{"formula": "AgBS2", "sg": "I-42d", "xc": "r2SCAN", "m_e* [m_0]": 0.37}
{"formula": "Al2Te2BrI", "sg": "Cm", "xc": "r²SCAN+D3(BJ)", "m_e* [m_0]": 0.35}
{"formula": "monoclinic HfSe2Br2", "sg": "No. 12", "xc": "rVV10", "m_e* [m_0]": 0.46}
{"formula": "trigonal Hf3SSe5", "sg": "No. 157", "xc": "r²SCAN+D3(BJ)", "m_e* [m_0]": 0.51}
{"formula": "rhombohedral NaGeCl3", "sg": "No. 161", "xc": "r²SCAN+D3(BJ)-ATM", "m_e* [m_0]": 0.99}
{"formula": "tetragonal KLiCdSe2 (potassium lithium cadmium selenide)", "sg": "No. 119", "xc": "r2SCAN", "m_e* [m_0]": 0.21}
{"formula": "rhombohedral ordered Mg0.25Hg0.5Zn0.25Te", "sg": "No. 160", "xc": "LDA", "m_e* [m_0]": 0.03}
{"formula": "monoclinic Cs2TlInO4 (cesium thallium indium oxide)", "sg": "No. 10", "xc": "r2SCAN", "m_e* [m_0]": 0.32}